Computed values

Q: What does PBEsol+D3 give for AlCdSbTe (space group R3m)?
A: The computed bandgap energy is 0.84 eV.

Q: What does PET-OMat-S (machine-learned potential) give for Be$_{4}$OTe$_{3}$ (space group P$\bar{4}$3m)?
A: The speed of sound (shear waves, polycrystal) is 3.204 km/s and the elastic Debye temperature θ$_{D}$ is 403.9 K.

Q: What does TASK give for KHI2 (space group C2/c) (remark: doubtful)?
A: The effective mass of electrons is 1.02 m_0.

Q: What does DFT (r2SCAN) give for Ca$_{3}$In$_{2}$O$_{6}$ (space group I4/mmm)?
A: The computed lowest direct band-gap energy E$_{dir}$ is 2.514 eV.

Task: estimate the DFT (r2SCAN) result for MgO2 (space group Pa-3) (-1.5% biaxial strain in the (001) plane).
Answer: energy relative to the unstrained structure 4.142 meV/atom and mean in-plane stress (negative in compression) -4.821 GPa

Task: estimate the TASK result for Li2ThGeSe2S2 (space group P2/m).
Answer: effective mass of electrons 0.79 m_0

Q: What does DFT (r2SCAN) give for O$_{4}$SbY (space group P2$_{1}$/c)?
A: The lowest zone-center optical phonon frequency (negative if imaginary) is 68.46 cm⁻¹, the direction-averaged optical dielectric constant is 3.935 and the directionally averaged long-wavelength refractive index is 1.984.

Q: What does DFT-PBEsol give for InGaCdO4 (space group R3m)?
A: The volume is 12.7 Å3/atom.

Q: What does hybrid DFT (HSE06) give for ordered Ga$_{0.2}$Al$_{0.8}$As (space group Imm2)?
A: The computed bandgap energy is 2.09 eV.

Q: What does DFT-PBEsol give for SSeTa (space group P2/m) (remark: doubtful: it includes the strain energy of another functional's geometry)?
A: The formation enthalpy is -0.96 eV/atom.

Task: estimate the SCAN0 result for MgSe$_{2}$ (space group Pnnm) (constrained to the MgTe$_{2}$ lattice).
Answer: computed bandgap energy 2.40 eV

Q: What does MGGAC give for ordered CdS$_{0.2}$Se$_{0.8}$ (space group R3m)?
A: The effective mass of electrons is 0.16 m_0.